Computed values

Calculations on HCOOH* → CHOH* + O* on Ru(0001) at a MeCp precoverage of 1.9 nm⁻² (surface cell area 1.59 nm²) with r2SCAN+rVV10//rev-vdW-DF2 (remark: the same calculation in rev-vdW-DF2 missed its lab check on clean surfaces' barriers; the clean surface's cell may differ in width) yield a change in apparent activation energy relative to the clean surface, both measured from the gas phase of 0.20 eV. Calculations on the dissociation of adsorbed HCOOH into adsorbed CHOH and O on Rh(111) with 1.3 preadsorbed Cp ligands per nm² (surface cell area 1.57 nm²) with optB88-vdW//rev-vdW-DF2 (remark: the same calculation in rev-vdW-DF2 missed its lab check on clean surfaces' barriers; the clean surface's cell may differ in width) yield a change in apparent activation energy relative to the clean surface, both measured from the gas phase of -0.07 eV. Calculations on bond cleavage in SiH(CH3)3* to yield Si(CH3)3* and H* on Mo(110) with an acetylacetonate adlayer of 2.3 ligands nm⁻² (1.75 nm² cell, acac: acetylacetonate) with optB88-vdW//rev-vdW-DF2 (remark: the same calculation in rev-vdW-DF2 missed its lab check on clean surfaces' barriers; the layer has a lower arrangement that the search missed; the clean surface's value is doubtful; the clean surface's cell may differ in width) yield a change in apparent activation energy relative to the clean surface, both measured from the gas phase of 0.32 eV. Calculations on the reaction Co(tmeda)Cl2* → Co(CH3N(CH3)CH2CHN(CH3)CH3)Cl2* + H* on Si-terminated CoSi2(111) precovered with 8.1 Cl per nm² (1.49 nm² cell, tmeda: tetramethylethylenediamine) with r2SCAN+rVV10//rev-vdW-DF2 (remark: the same calculation in rev-vdW-DF2 missed its lab check on clean surfaces' barriers; the barrier may be far too high, as the path may not begin at the reactant's lowest pose; the surface itself rearranges; the clean surface was searched harder than the layer; it binds differently on the clean surface; the clean surface's value is doubtful) yield a change in apparent activation energy relative to the clean surface, both measured from the gas phase of 2.37 eV. Calculations on the elementary step Ni(CO)4* → Ni(CO)3* + CO* on NiSi(111) (Ni/Si termination) precovered with 2.6 N(CH3)2 per nm² (surface cell area 1.16 nm²) with r2SCAN+rVV10//rev-vdW-DF2 (remark: the same calculation in rev-vdW-DF2 missed its lab check on clean surfaces' barriers; the layer rearranges into a higher form than its reference, and a lower one may exist; it binds differently on the clean surface; the clean surface's value is doubtful) yield a change in apparent activation energy relative to the clean surface, both measured from the gas phase of 0.99 eV. Calculations on the SiH3Cl* → SiH2Cl* + H* step on Si-terminated t-MoSi2(112) at a C6H6 precoverage of 1.8 nm⁻² (surface cell area 1.65 nm²) with optB88-vdW//rev-vdW-DF2 (remark: the same calculation in rev-vdW-DF2 missed its lab check on clean surfaces' barriers; DFT didn't follow the whole path; the clean surface's cell may differ in width) yield a change in apparent activation energy relative to the clean surface, both measured from the gas phase of -0.11 eV. With optB88-vdW//rev-vdW-DF2, we obtain for the reaction Ir(EtCp)(cod)* → Ir(cyclo[CCH2CH2CHCHCH2CH2CH])(EtCp)* + H* on Ir(211) precovered with 5.5 H per nm² (1.82 nm² cell, cod: 1,5-cyclooctadiene) (remark: the same calculation in rev-vdW-DF2 missed its lab check on clean surfaces' barriers; the barrier may be far too high, as the path may not begin at the reactant's lowest pose; the clean surface was searched harder than the layer) a change in apparent activation energy relative to the clean surface, both measured from the gas phase of 1.86 eV. With RPBE//rev-vdW-DF2, we obtain for SiH4* dissociation to SiH3* + H* on the Ru/Si termination of CsCl-type RuSi(110), Cl-precovered at 8.2 nm⁻² (surface cell area 0.97 nm²) (remark: the layer has a lower arrangement that the search missed; the surface itself rearranges; the layer rearranges into a higher form than its reference, and a lower one may exist; the search may have missed a lower arrangement of the layer) a change in apparent activation energy relative to the clean surface, both measured from the gas phase of 1.26 eV. Calculations on the reaction Si3H8* → SiH3SiHSiH3* + H* on Si-terminated NiSi2(111) precovered with 15.6 Si per nm² (1.15 nm² cell) with optB88-vdW//rev-vdW-DF2 (remark: the same calculation in rev-vdW-DF2 missed its lab check on clean surfaces' barriers; it binds differently on the clean surface) yield a change in apparent activation energy relative to the clean surface, both measured from the gas phase of 0.28 eV. With r2SCAN+rVV10//rev-vdW-DF2, we obtain for the reaction Co(iPr-dad)2* → Co(CH3CH(CH3)NCHCNCH(CH3)CH3)(iPr-dad)* + H* on Co/Si-terminated CoSi(100) precovered with 2.6 CH3 per nm² (1.56 nm² cell, iPr-dad: 1,4-diisopropyl-1,4-diazabutadiene) (remark: the same calculation in rev-vdW-DF2 missed its lab check on clean surfaces' barriers; the energy of spin polarization is rev-vdW-DF2's; the slab's lower magnetic state isn't used) a change in apparent activation energy relative to the clean surface, both measured from the gas phase of 0.39 eV. With rev-vdW-DF2, we obtain for the reaction TaCl5* → TaCl4* + Cl* on Si-terminated TaSi2(10-12) precovered with 7.9 Cl per nm² (surface cell area 1.53 nm²) (remark: this method missed its lab check on clean surfaces' barriers; the layer has a lower arrangement that the search missed; the saddle has no imaginary mode on a rigid slab; the surface itself rearranges; counts from the reactant's rearranged layer; the top may be too high, as its layer is in a higher form than the reactant's; may include a further rebuilding of the surface; it binds differently on the clean surface) a change in apparent activation energy relative to the clean surface, both measured from the gas phase of 2.92 eV. Calculations on the elementary step RhF6* → RhF5* + F* on the Cl-precovered (7.6 per nm²) Si-terminated RhSi(011) surface of MnP type, axes b < a < c (surface cell area 1.58 nm²) with RPBE//rev-vdW-DF2 (remark: the layer rearranges into a higher form than its reference, and a lower one may exist) yield a change in apparent activation energy relative to the clean surface, both measured from the gas phase of 3.04 eV. Calculations on the splitting of surface-bound SiH3CH3 into adsorbed SiH2CH3 and one hydrogen adatom on the silicon-terminated (10-12) face of NbSi2 precovered with 5.2 iodine atoms per square nanometer (surface cell area 1.53 nm²) with r2SCAN+rVV10//rev-vdW-DF2 (remark: the same calculation in rev-vdW-DF2 missed its lab check on clean surfaces' barriers; the surface itself rearranges; the layer rearranges into a higher form than its reference, and a lower one may exist; it binds differently on the clean surface) yield a change in apparent activation energy relative to the clean surface, both measured from the gas phase of 0.48 eV. With optB88-vdW//rev-vdW-DF2, we obtain for the surface reaction SiH3N(CH3)2(a) → N(CH3)2(a) + SiH3(a) on Si-terminated Mo3Si(110) with Br preadsorbed at 7.4 atoms nm⁻² (surface cell area 1.35 nm²) (remark: the same calculation in rev-vdW-DF2 missed its lab check on clean surfaces' barriers; it binds differently on the clean surface) a change in apparent activation energy relative to the clean surface, both measured from the gas phase of 3.64 eV. With r2SCAN+rVV10//rev-vdW-DF2, we obtain for WOCl4* + Si* → WOCl3* + SiCl* on tetragonal WSi2(112) (Si termination, precovered with 14.5 Si per nm²) (surface cell area 1.24 nm²) (remark: the same calculation in rev-vdW-DF2 missed its lab check on clean surfaces' barriers; the surface itself rearranges; the search may have missed a lower arrangement of the layer; the clean surface was searched harder than the layer; only an estimate, as no saddle converged) a change in apparent activation energy relative to the clean surface, both measured from the gas phase of 0.92 eV. Calculations on the reaction SiCl* → Cl* + Si* on Ni-terminated δ-Ni2Si(100) (axes b < a < c) precovered with 15.3 Si per nm² (1.05 nm² cell) with rev-vdW-DF2 (remark: this method missed its lab check on clean surfaces' barriers; the barrier may be too high, as the path starts above the reactants' lowest state; the clean surface's value is doubtful) yield a change in apparent activation energy relative to the clean surface, both measured from the gas phase of 1.15 eV. With rev-vdW-DF2, we obtain for the reaction Al(CH3CH(CH2)CH3)3* → Al(CH3CH(CH2)CH3)2* + CH3CH(CH2)CH3* on Al/Ni-terminated NiAl(110) precovered with 1.2 acac per nm² (1.64 nm² cell, acac: acetylacetonate) (remark: this method missed its lab check on clean surfaces' barriers; the saddle has no imaginary mode on a rigid slab; the clean surface's value is doubtful) a change in apparent activation energy relative to the clean surface, both measured from the gas phase of 0.08 eV. Calculations on the reaction Al(CH3)3* → Al(CH3)2* + CH3* on Al/Co-terminated CoAl(110) precovered with 6.6 CH3 per nm² (0.91 nm² cell) with optB88-vdW//rev-vdW-DF2 (remark: the same calculation in rev-vdW-DF2 missed its lab check on clean surfaces' barriers; the layer rearranges into a higher form than its reference, and a lower one may exist; only an estimate, as no saddle converged; it binds differently on the clean surface; DFT didn't follow the whole path; the clean surface's value is doubtful) yield a change in apparent activation energy relative to the clean surface, both measured from the gas phase of 2.39 eV.